Calculated properties

Co2PdZn8 (space group Immm, #71)
functional: r2SCAN with spin–orbit coupling
m_orb(Co) for M ∥ [102]: 0.081 Bohr magnetons

FePdPtAg (space group P4mm, #99)
functional: r2SCAN with spin–orbit coupling
orbital magnetic moment of platinum with spins along the a axis: 0.104 Bohr magnetons
orbital magnetic moment of silver with spins along the a axis: 0.004 Bohr magnetons

Li5VCl8 (space group Cmmm, #65)
functional: r2SCAN with spin–orbit coupling
m_orb(V) for M ∥ c: -0.035 Bohr magnetons
orbital magnetic moment of vanadium with spins along the a axis: -0.035 Bohr magnetons

CsFe(CO3)2 (space group R-3, #148)
functional: r2SCAN with spin–orbit coupling
m_orb(Fe) for M ∥ [2 3 −3]: 0.016 Bohr magnetons
orbital magnetic moment of iron with spins along [0.01 1 0.04]: 0.015 Bohr magnetons

La3Co2Sn7 (space group Cmmm, #65)
functional: r2SCAN with spin–orbit coupling
orbital magnetic moment of cobalt with spins along the b axis: 0.071 Bohr magnetons

ScFe2B2 (space group I4/mmm, #139)
functional: r2SCAN with spin–orbit coupling
orbital magnetic moment of scandium with spins along the a axis: -0.006 Bohr magnetons
orbital magnetic moment of iron with spins along the a axis: 0.035 Bohr magnetons

V5CrGe2 (space group P-4m2, #115)
functional: r2SCAN with spin–orbit coupling
m_orb(Cr) for M ∥ c: -0.006 Bohr magnetons
orbital magnetic moment of chromium with spins along the a axis: -0.009 Bohr magnetons

MnCuAu4 (space group C2/m)
functional: r2SCAN with spin–orbit coupling
orbital magnetic moment of manganese with spins along [0.18 0 1]: -0.009 Bohr magnetons
orbital magnetic moment of manganese with spins along the b axis: -0.002 Bohr magnetons